Simulation summary

| compound | functional | remark | E^f [eV] |
|---|---|---|---|
| defect complex of a threefold-coordinated vacancy and an adjacent strontium impurity in HfO2 at Δμ(O) = −4.5 eV | VASP (PBEsol, Makov-Payne) | Fermi level 2 eV below the conduction edge | 2.56 |